Compound	Space group	System	Functional	Result
VP2S6	R3	sheet, 2 layers	PET-OMat-S+D3(BJ) (machine-learned potential)	cleavage energy E_cl 0.37 J/m²
Mo1 S2 Se1 Te1 Ti1	Pm, monoclinic	-	rVV10	volume 21.7 Å³ per atom